DFT results

Task: estimate the r²SCAN+rVV10 result for orthorhombic magnesium bismuth nitride (Mg₇Bi₃N₂) (No. 65).
Answer: ω_p 3.15 eV, Fermi velocity v_F (rms) 4.98 ×10⁵ m/s, interconnect figure of merit ρλ 26.0 ×10⁻¹⁶ Ω m², smallest intraband plasma frequency 2.98 eV, largest principal value of ω_p 3.26 eV and resistivity scaling figure of merit ρλ for the best axis 24.6 ×10⁻¹⁶ Ω m²

Task: estimate the hybrid DFT (HSE06) result for monoclinic SnInBr₂F (No. 11).
Answer: calculated VBM–CBM gap 2.7 eV

Q: What does HSE06 + SOC give for rock-salt PbTe?
A: The electron DOS effective mass is 0.15 m_e, the 300 K effective density of conduction-band states N_C is 1.4e+18 cm⁻³, the hole effective mass m_h* is 0.069 m_e, the density of states effective mass of holes is 0.20 m_e and the effective valence band density of states (300 K) is 2.3e+18 cm⁻³.
Experiment gives it a hole mass of 0.2 m_e (overall value).

Q: What does r²SCAN+rVV10 shifted to the HSE06 gap give for CsRbTiS3 (C2/m)?
A: The n_b(589 nm) is 2.00, the refractive index n at 7° from [100] (λ = 589 nm) is 2.20 and the principal refractive index at 589 nm (axis nearly normal to the ab plane) is 2.23.

Task: estimate the DFT (r2SCAN) result for CaAu4Ga4 (P42/nmc).
Answer: ε_1 at 633 nm -14 and imaginary relative permittivity (2nk) at 633 nm 22

Task: estimate the DFT (r2SCAN) result for BaCuSn2 (Cmcm).
Answer: ΔE_f -0.5 eV/atom

Q: What does r²SCAN shifted to the HSE06 gap give for tetragonal titanium palladium arsenide (Ti₃Pd₄As₄) (No. 121)?
A: The ordinary-ray index of refraction at a wavelength of 589 nm is 6.08 and the real part of the refractive index for E ∥ c at 589 nm is 6.24.

Q: What does r²SCAN+rVV10 give for monoclinic Al₂AgTe₃Br (No. 8)?
A: The electron effective mass along [010] is 0.16 m_e, the electron mass 7° off the c-axis is 0.91 m_e and the conduction-band effective mass 7° off the bc-plane normal is 2.7 m_e.

Task: estimate the DFT (r2SCAN) result for La2FeN3 (Immm).
Answer: calculated VBM–CBM gap 0.5 eV

Q: What does DFT (r2SCAN) give for VW3B4 (Pmm2)?
A: The ħω_p (intraband, unscreened) is 6.24 eV, the unscreened plasma energy (minimum over polarisation directions) is 5.68 eV, the negative of the ratio of the real to the imaginary part of the permittivity at 633 nm is 0.15, the opaque-surface solar absorptance α_sol is 36 %, the visible light transmittance of a 10 nm film is 23 % and the width of the hyperbolic frequency range is 0.00 eV.

Task: estimate the hybrid DFT (HSE06) result for monoclinic actinium copper oxide (Ac₄CuO₇) (No. 12).
Answer: highest Cu on-site moment magnitude within atom-centered spheres 0.62 μB

Task: estimate the DFT (r2SCAN) result for orthorhombic calcium gallium rhodium oxide (Ca₂GaRhO₅) (No. 36).
Answer: CBM effective mass 1.10 m_e

Q: What does r²SCAN+rVV10 shifted to the HSE06 gap give for tetragonal silver copper bromide (Ag₂CuBr₄) (No. 121)?
A: The long-wavelength index of refraction is 2.22, the high-frequency dielectric constant is 4.91, the RI at 589 nm is 1.82, the static electronic birefringence is 0.255, the Δn at 589 nm is 0.060 and the direct absorption onset at α = 1 μm⁻¹ is 1.59 eV.

Q: What does DFT (r2SCAN) give for cubic La₂AgIn intermetallic (No. 225)?
A: The magnetic moment at the La site is 0.08 μB.

Task: estimate the DFT (r2SCAN) result for orthorhombic ScRu₃Ga₂ intermetallic (No. 65).
Answer: elastic stiffness C44 118 GPa, elastic stiffness C55 80.8 GPa and elastic stiffness C66 75.0 GPa

Q: What does r²SCAN+U+rVV10 give for C4H14Br2N2NiO6 (P21/c)?
A: The onset of opposite-spin states below the top of the valence band is 0.24 eV and the width of the fully spin-polarized energy window above the CBM is 0.35 eV.